| formula | system | theory | remark | IR intensity per cell with the field normal to the surface [km/mol] |
|---|---|---|---|---|
| clean Si(111)-2×2 with adatoms | band of the Si-B stretch of BH3 bonded to Si (mixed with the motion of the slab's own bonds; one mode per cell) at the reacting site after the step B2H6(g) → BH3* + BH3(g) (at an adatom and the nearest rest atom (bare Si and bare Si)), slab model with a cell area of 1.5 nm² | DFT-PBEsol | not checked against measurements; the product may have lower forms | 4.3 |
| SiO2 (amorphous, surface OH: 4.1 nm⁻²) | band of the rock of CH3 bonded to N (mixed with the bend of OH bonded to Si; the 2nd highest in wavenumber of 4 such; one mode per cell) at the reacting site after the step O-H* + O-Hf(C5H5)(NMe2)2* → (O)2Hf(C5H5)(NMe2)* + HNMe2 (earlier: HfCp(NMe2)3 binds at O-H and loses NMe2 as HNMe2), slab model with a cell area of 1.5 nm² | DFT-PBEsol | not checked against measurements; one small patch, and a learned potential made the glass; the product may have lower forms | 2.6 |